Computed values

| crystal | symmetry | functional | electron density-of-states effective mass [m_e] | hole DOS mass [m_e] | average hole effective mass [m_e] | smallest splitting between the lowest and next conduction bands near the conduction band minimum [eV] | electron effective mass in the lightest direction [m_e] | electron effective mass in the heaviest direction [m_e] |
|---|---|---|---|---|---|---|---|---|
| GaAl₇N₈ | Cm | a calculation of effective masses (r²SCAN on HSE06's structure, without spin-orbit coupling) | 0.30 | 1.72 | 1.04 | 1.00 | 0.30 | 0.32 |